Simulation summary

compound; space group; case; theory; remark; result
monoclinic zirconium oxide; -; complex of a H interstitial and O-site Cl (H(i)–Cl(O)), charge -1, at a 3-fold site of O, C1 symmetry, local vibrational mode: the highest of 3; r2SCAN; -; "harmonic wavenumber 1543 cm-1; vibrational wavenumber in the harmonic approximation using a cell with 72 sites and a single k point 1533 cm-1; harmonic wavenumber with deuterium substituted for the hydrogen atom of the defect 1102 cm-1"
adsorbate-free Ir(111); -; "band of the scissor of CH2 bonded to C and Ir (mixed with the C-C stretch of CH2 bonded to C and Ir; one mode per cell) at the reacting site after the step Pt(MeCp)Me3 → C9H15Pt* + H* (Pt(MeCp)Me3 dissociates at a C-H bond of the ring's methyl), cell covering 1.0 square nanometres"; r2SCAN+rVV10; "such values missed their lab check in r2SCAN+rVV10; the product may have lower forms"; harmonic wavenumber 1463 cm-1
wurtzite GaN; P63mc; B on Ga's site next to interstitial Be, charge +2, Cs symmetry, local vibrational mode: the 13th highest of 13, mostly of atoms other than the defect's B and Be, in a phonon gap; r2SCAN; its lab check passed, but had no case like this; "harmonic wavenumber 351 cm-1; ω_harm (defect B: ¹¹B → ¹⁰B) 352 cm-1"
Si(100)-(2×1), with one H on each dimer atom; -; band of the Si-Cl stretch of Cl bonded to Si (one mode per cell) at the reacting site after the step Si-H* + HfCl4 → Si-Cl* + HfHCl3, 1.2 nm² cell; rev-vdW-DF2; the product may have lower forms; harmonic wavenumber 501 cm-1
bare MgO(100); -; gain peak (mostly the symmetric C-H stretch of CH3 bonded to Si) in the infrared difference spectrum (after less before, reacting groups only, field normal to the surface, 20 cm-1 line width) of the step SiMe3(NMe2) → SiMe3* + NMe2*, cell covering 1.4 square nanometres; r2SCAN+rVV10; "such values missed their lab check in r2SCAN+rVV10; the product may have lower forms"; harmonic wavenumber 3001 cm-1
adsorbate-free Ru(0001); -; band of the Si-H stretch of SiH bonded to three Ru (one mode per cell) at the reacting site before the step SiH3* → SiH2* + H* (earlier: SiH4 dissociates at its bond to H), cell covering 1.0 square nanometres; PBEsol; "such values missed their lab check in r2SCAN+rVV10; other bonds also changed, which the equation doesn't show"; harmonic wavenumber 2142 cm-1
low-cristobalite SiO2(101) (single-silanol coverage: 4.9 nm⁻²); -; "band of the symmetric Si-C stretch of CH3 bonded to Si (mixed with the symmetric Si-O stretch of O bonded to two Si; one mode per cell) at the reacting site before the step O-SiMe3* + AlCl3 → O-AlCl2* + SiMe3Cl (earlier: SiMe3(NMe2) binds at O-H and loses NMe2 as HNMe2), cell covering 1.6 square nanometres"; PBEsol; "such values missed their lab check in r2SCAN+rVV10; less sure, as it couples to atoms that were held"; harmonic wavenumber 586 cm-1
amorphous InGaZnO4 with 6.9 OH per nm²; -; "band of the bend of OH bonded to In and Zn (the lower in wavenumber of 2 such; one mode per cell) at the reacting site before the step O-H* + O-SiH2(NHtBu)* → (O)2SiH2* + tBuNH2 (earlier: SiH2(NHtBu)2 binds at O-H and loses NHtBu as tBuNH2), 1.2 nm² cell"; r2SCAN+rVV10; "such values missed their lab check in r2SCAN+rVV10; one small patch, and a learned potential made the glass; less sure, as it couples to atoms that were held"; "harmonic wavenumber 628 cm-1; harmonic frequency ω of the deuterated analog (D for H) 466 cm-1"
hexagonal La2O3; P-3m1; Si on La's site next to interstitial H, charge 0, Cs symmetry, local vibrational mode: the 4th highest of 7; r2SCAN; its lab check passed, but had no case like this; "harmonic wavenumber 879 cm-1; harmonic wavenumber for ²⁸Si → ³⁰Si isotopic substitution at the Si atom of the defect 866 cm-1"
ordered Hf0.5Zr0.5O2; Pc, no. 7; complex of Hf-site Si and Hf-site Si (Si(Hf)–Si(Hf)), polar orthorhombic phase, Hf and Zr in alternate (001) planes, charge 0, C1 symmetry, local vibrational mode: the 2nd highest of 3 found about its light atoms, mainly a stretch of O-Si; RPBE at r2SCAN's lattice; "its lab check passed, but had no case like this; may lie within the host's longitudinal optical band"; vibrational wavenumber in the harmonic approximation using a cell with 96 sites and a single k point 798 cm-1
Ge(100)-(2×1), with one SH and one H on each dimer, and every SH on the same side of the row; -; band of the Ge-S stretch of SH bonded to Ge (one mode per cell) at the reacting site after the step S-H* + MoO2Cl2 → S-MoO2Cl* + HCl, 1.3 nm² cell; PBEsol; the product may have lower forms; harmonic wavenumber 373 cm-1
OH-covered monoclinic HfO2(-111) (2.3 terminal OH nm⁻², 2.3 bridging OH nm⁻²); -; "band of the O-H stretch of hydrogen-bonded OH bonded to two Hf (the higher in wavenumber of 2 such; one mode per cell) at the reacting site after the step O-H* + MoOCl4 → O-MoOCl3* + HCl, cell covering 1.3 square nanometres"; PBEsol; "such values missed their lab check in r2SCAN+rVV10; other bonds also changed, which the equation doesn't show; the product may have lower forms"; harmonic wavenumber 2910 cm-1
gallium(III) phosphide; -; complex of P-site Te and Ga-site Si (Te(P)–Si(Ga)), charge 0, C3v symmetry, local vibrational mode: the 3rd highest of 3, mostly of atoms other than the defect's Si, in a phonon gap; PBEsol at r2SCAN's lattice; its lab check passed, but had no case like this; vibrational wavenumber in the harmonic approximation using a cell with 64 sites and a single k point 290 cm-1
zincblende zinc(II) sulfide; F-43m, no. 216; S-site P (P(S)), charge +3, C1 symmetry, local vibrational mode: the highest of 4 found about its light atoms, mainly a stretch of S-P; RPBE at r2SCAN's lattice; "the defect has a further local mode, which wasn't calculated; the cell may be too small"; vibrational wavenumber in the harmonic approximation using a cell with 64 sites and a single k point 430 cm-1
hydroxylated α-Al2O3(0001), with 15.3 bridging OH per nm²; -; "band of the O-H stretch of weakly hydrogen-bonded OH bonded to two Al (the higher in wavenumber of 2 such; one mode per cell) at the reacting site after the step O-SiMe3* + Al2Me6 → O-Al2Me5* + SiMe4 (earlier: SiMe3(NMe2) binds at O-H and loses NMe2 as HNMe2), 1.4 nm² cell"; r2SCAN+rVV10; "such values missed their lab check in r2SCAN+rVV10; the product may have lower forms"; "harmonic wavenumber 3861 cm-1; harmonic frequency ω of the deuterated analog (D for H) 2810 cm-1"
4H-carborundum; P63mc, no. 186; complex of Si-site Ti and antisite Si on the C sublattice (Ti(Si)–Si(C)), 4H polytype, charge +3, Cs symmetry, local vibrational mode: the highest of 6, in a phonon gap; RPBE at r2SCAN's lattice; "its lab check passed, but had no case like this; the ground state's spin is unsure"; harmonic wavenumber 722 cm-1